First-principles data

r2SCAN+rVV10//rev-vdW-DF2 run on the reaction Ir(EtCp)* → Ir* + (EtCp)* on Ir(111) (remark: the same calculation in rev-vdW-DF2 missed its lab check; the saddle has no imaginary mode on a rigid slab; DFT didn't follow the whole path) finished: activation barrier relative to the adsorbed reactant = 1.77 eV
optB88-vdW//rev-vdW-DF2 run on the reaction Ni(iPr-amd)2* → Ni(CH3CH(CH2)NC(CH3)NCH(CH3)CH3)(iPr-amd)* + H* on Al/Ni-terminated NiAl(110) precovered with 8.5 H per nm², 1.64 nm² cell, iPr-amd: N,N'-diisopropylacetamidinate (remark: the same calculation in rev-vdW-DF2 missed its lab check on clean surfaces' barriers) finished: activation barrier relative to the adsorbed reactant = 1.35 eV